Calculations on Cu₅Na₈O₁₀ in Cm with r2SCAN meta-GGA yield a max. atomic moment of 0.60 μB, a volume magnetization μ0M of 0.00 T and an energetic preference for ferromagnetism over the lowest-lying alternative ordering of -9 meV per magnetic atom.
Calculations on V₃SrO₈ in C2/m with r²SCAN+U yield a formation energy of -2.63 eV atom⁻¹.
With r2SCAN meta-GGA, we obtain for LaAl in Cmcm a volume of 26.6 Å3/atom.
Calculations on GaPO4 in Cmcm (temperature: 300, mass of: Ga, mass: 50.9) with Boltzmann equation in PET-MAD, on a structure that the potential relaxed and DFT didn't, with Ga's mass set to 50.9 yield a proportion of lattice thermal conductivity due to intermode tunnelling at 300 K (Boltzmann transport, ML interatomic potential, modified mass for one element) of 4.32 %, a 4ph share of the total scattering rate of heat-carrying phonons at 300 K (phonon BTE with an ML potential, mass substitution on one element) of 9.3 %, a phonon mean free path at 50% cumulative lattice thermal conductivity at 300 K (BTE, machine-learning potential, one element's mass changed) of 24.7 nm, a κL along a at 300 K (MLIP + BTE, one element's mass changed) of 10.33 W m-1 K-1, a κph,b (300 K, BTE with an ML potential, modified mass for one atomic species) of 9.39 W m-1 K-1 and a c-axis κL at 300 K (MLIP, phonon BTE, one element's mass modified) of 6.09 W m-1 K-1.
With HSE06 hybrid DFT, we obtain for lanthanum gallium silicate (La₃Ga₅SiO₁₄) in P3 a formation energy of -2.67 eV atom⁻¹.
With r2SCAN meta-GGA, we obtain for the (211) Ga₆Y surface in P4/nbm (remark: perhaps lowered by a distortion) a surface energy σ of 0.85 J/m2.
With r2SCAN meta-GGA, we obtain for kappa-phase CoMo₄Zr₉ a magnetization M of 0.00 μB/atom.
With r2SCAN meta-GGA, we obtain for the (112) surface of MnPd4Au3 in I4/mmm a workfunction of 4.81 eV.